{"compound": "(NO)(PF6)", "space_group": "P-1", "method": "BSE on r2SCAN", "linear dichroism of the O K edge [Mb]": 15.57, "depth of the O K edge's first peak under the conduction band by the Bethe-Salpeter equation [eV]": 8.0}
{"compound": "(NO)F·4HF", "space_group": "Cc", "method": "BSE on r2SCAN", "linear dichroism of the O K edge [Mb]": 15.10, "depth of the O K edge's first peak under the conduction band by the Bethe-Salpeter equation [eV]": 7.9}
{"compound": "triclinic Na2(H2O2)(PF6)2", "space_group": "P-1, no. 2", "method": "BSE on r2SCAN", "linear dichroism of the O K edge [Mb]": 18.17, "depth of the O K edge's first peak under the conduction band by the Bethe-Salpeter equation [eV]": 8.7}
{"compound": "triclinic (NO)(BF3)(B2F7)", "space_group": "P1, no. 1", "method": "BSE on r2SCAN", "linear dichroism of the O K edge [Mb]": 15.35, "depth of the O K edge's first peak under the conduction band by the Bethe-Salpeter equation [eV]": 8.5}
{"compound": "trigonal CaCl2O2", "space_group": "P-3m1, no. 164", "method": "BSE on r2SCAN", "linear dichroism of the O K edge [Mb]": 13.71, "depth of the O K edge's first peak under the conduction band by the Bethe-Salpeter equation [eV]": 4.2}
{"compound": "cubic NbNOF6", "space_group": "I2_13, no. 199", "method": "BSE on r2SCAN", "linear dichroism of the O K edge [Mb]": 0.00, "depth of the O K edge's first peak under the conduction band by the Bethe-Salpeter equation [eV]": 7.9}
{"compound": "dry ice (carbon dioxide)", "method": "BSE on r2SCAN", "linear dichroism of the O K edge [Mb]": 0.00, "depth of the O K edge's first peak under the conduction band by the Bethe-Salpeter equation [eV]": 6.1}
{"compound": "tetragonal vanadium trifluoride oxide", "space_group": "P-42_1m, no. 113", "method": "BSE on r2SCAN", "linear dichroism of the O K edge [Mb]": 6.84, "depth of the O K edge's first peak under the conduction band by the Bethe-Salpeter equation [eV]": 4.5}